We ran HSE06 on Cd3ZnSe3Te (Cm) (at 3 GPa) (remark: without LO-TO splitting) and found that its ω_max(Γ) is 210 1/cm. We ran r²SCAN on ScAl3N4 (P3m1) (biaxially strained by +0.5% in the (0001) plane) (remark: without LO-TO splitting) and found that its ω_max(Γ) is 821 1/cm. When Cu2Al2SeSTe2 (C2) (+1.5% axial strain in the [010] direction) is calculated with GGA-PBEsol (remark: without LO-TO splitting), the ω_max(Γ) is 378 1/cm. We ran GGA-PBEsol on BeCd4S4Se (R3m) (remark: without LO-TO splitting) and found that its ω_max(Γ) is 594 1/cm.